We ran DFT-r2SCAN on LiNb7O12 in P2_1/c and found that its mean atomic volume is 13 A^3/atom.

We ran DFT-r2SCAN on the (10-11) face of Nb2AlC MAX phase and found that its specific surface energy is 2.4 J m-2.

When La2NiO4 in P42/ncm is calculated with DFT-HSE06, the theoretical minimum direct band gap is 4.00 eV, the density ρ is 6.99 g/cc and the energy above the convex hull of competing phases is 26 meV/atom. Experimentally, La2NiO4 (Fmmm) has a density of 7.02 g/cm³ (powder, 298 K, from literature cell parameters, X-ray density).

We ran HSEsol on GaTaO3 in C2/m and found that its ΔHf is -2.3 eV/atom.